DFT results

Q: What does HSE06 hybrid DFT give for Si in place of C close to the boundary between the SiO2 film and the 4H-SiC(1-100) substrate (in 4H-SiC, d = 2.1 Å from interface 2, site CN = 4 (Si)) (remark: one site in one model; includes a wider rearrangement of the stack; its rebonding leaves an atom further out short of a bond; not converged with the cell's size; its depth differs with its charge; this method missed its lab check)?
A: The transition level above valence band of 4H-SiC (+4/+2) is 0.12 eV, the transition level below conduction band of 4H-SiC (+4/+2) is 3.02 eV, the transition level above valence band of amorphous SiO2 (+4/+2) is 2.61 eV and the transition level below conduction band of amorphous SiO2 (+4/+2) is 4.86 eV.